With DFT-HSE06, we obtain for Au3AgBi2In2 (Pmm2) (remark: doubtful: it includes the strain energy of another functional's geometry) a total-energy difference E − E(ordered Pmmm) of -42.75 meV atom⁻¹.
With DFT-r2SCAN, we obtain for CdPbSe3Sn2Te (C2) a total-energy difference E − E(ordered Pmmm) of -1.021 meV atom⁻¹.
With EAM (force field), we obtain for TaTiCo2 (Pmmm) (P4/mmm order) a total-energy difference E − E(ordered Pmmm) of 12.13 meV atom⁻¹.
With BEEF-vdW, we obtain for CuRu3Ti4 (C2/m) (remark: doubtful: it includes the strain energy of another functional's geometry) a total-energy difference E − E(ordered Pmmm) of 0.305 meV atom⁻¹.
With DFT-r2SCAN, we obtain for Ta4VW (P4mm) (remark: doubtful) a total-energy difference E − E(ordered Pmmm) of -1.233 meV atom⁻¹.
With DFT-HSE06, we obtain for W2NiPt (Cmcm) (remark: doubtful: it includes the strain energy of another functional's geometry) a total-energy difference E − E(ordered Pmmm) of 27.37 meV atom⁻¹.
With SCAN+rVV10, we obtain for Al4Mn3Ni (C2/m) (remark: doubtful: it includes the strain energy of another functional's geometry) a total-energy difference E − E(ordered Pmmm) of -4.435 meV atom⁻¹.
With DFT-HSE06, we obtain for HfN4TiZr2 (Pmm2) (remark: doubtful: it includes the strain energy of another functional's geometry) a total-energy difference E − E(ordered Pmmm) of -8.353 meV atom⁻¹.
With SG4, we obtain for CdHfMgZn (Amm2) (remark: doubtful: it includes the strain energy of another functional's geometry) a total-energy difference E − E(ordered Pmmm) of -14.47 meV atom⁻¹.
With TM, we obtain for FeMgPdPt (Pmm2) (remark: doubtful: it includes the strain energy of another functional's geometry) a total-energy difference E − E(ordered Pmmm) of -2.033 meV atom⁻¹.
Calculations on Cd3MgS3Se (Fmmm) with DFT-PBEsol yield a total-energy difference E − E(ordered Pmmm) of -4.294 meV atom⁻¹.
With HSE12s, we obtain for In2NiPd (Pmm2) (remark: doubtful: it includes the strain energy of another functional's geometry) a total-energy difference E − E(ordered Pmmm) of 1.362 meV atom⁻¹.
With RPA@r2SCAN, we obtain for PdPtV (Pmmn) a total-energy difference E − E(ordered Pmmm) of 0.989 meV atom⁻¹.
Calculations on MgS2Sn (P4/mmm) with DFT (LDA) (remark: doubtful: it includes the strain energy of another functional's geometry) yield a total-energy difference E − E(ordered Pmmm) of 30.11 meV atom⁻¹.
With rSCAN, we obtain for ordered Ta2.5Nb2.5Mn (Pmm2) (Pmm2 chemical order, 52% hetero-pairs) (remark: doubtful: it includes the strain energy of another functional's geometry) a total-energy difference E − E(ordered Pmmm) of 5.380 meV atom⁻¹.
Calculations on Pb4SSeTe2 (C2) with TPSS (remark: doubtful: it includes the strain energy of another functional's geometry) yield a total-energy difference E − E(ordered Pmmm) of -23.55 meV atom⁻¹.
With BEEF-vdW, we obtain for BiCoGaInLa (P-1) (P-1-type ordering) (remark: doubtful: it includes the strain energy of another functional's geometry) a total-energy difference E − E(ordered Pmmm) of 69.45 meV atom⁻¹.
Calculations on AuCs4H3 (Pmm2) with PET-OMat-S (machine-learned potential) yield a total-energy difference E − E(ordered Pmmm) of -0.001 meV atom⁻¹.
Calculations on ordered Mg0.5Cd0.5B2 (Fmmm) with r2SCAN+D4 (remark: doubtful: it includes the strain energy of another functional's geometry) yield a total-energy difference E − E(ordered Pmmm) of -2.009 meV atom⁻¹.